| crystal | space group | case | method | result |
|---|---|---|---|---|
| Al2B6N5P3 | #156 | -1.5% biaxial strain in the (0001) plane | GGA-PBEsol | energy relative to the unstrained cell 6.434 meV/atom; mean in-plane stress, positive in tension -7.682 GPa |
| MoN2 | #194 | +2.4% uniaxial strain along [1-100], other dimensions held | PET-OMat-S (machine-learned potential) | energy relative to the unstrained cell 9.311 meV/atom; uniaxial stress, positive in tension 13.37 GPa |
| ZnAsS3 | #12 | +0.5% biaxial strain in the (001) plane | r2SCAN+D3(BJ) | energy relative to the unstrained cell 0.493 meV/atom; mean in-plane stress, positive in tension 0.756 GPa |
| wurtzite CdS | - | +1% uniaxial strain along [0001] | PET-OMat-S (machine-learned potential) | energy relative to the unstrained cell 0.500 meV/atom; uniaxial stress, positive in tension 0.626 GPa |